Formula & Symmetry & Theory & Average volume per atom [A^3/atom] \\
\hline
Ti2PdAu2 & Cmcm & r2SCAN & 16.4 \\
Ba2Ca & R-3m, No. 166 & r2SCAN & 58.9 \\